DFT results

Calculations on the reaction O-GaMe2* + tBuOH → O-GaMe(OtBu)* + CH4 (co-reactant's ligand exchange; following O-H* + GaMe3 → O-GaMe2* + CH4; the grafted Ga is bonded to one O and one OH of the surface) on α-cristobalite SiO2(101) with a single-silanol density of 4.9 nm⁻² (1.63 nm² cell) with HSE06-D3(BJ)//r2SCAN+rVV10 with a ωB97M-V cluster correction (remark: not checked against measurements) yield a reactant adsorption energy (negative if bound) of -1.02 eV, a ΔE from infinitely separated reactants to infinitely separated products of -0.69 eV, a reaction energy from isolated reactants to adsorbed products (before desorption) of -0.97 eV and a gaseous product desorption energy of 0.28 eV.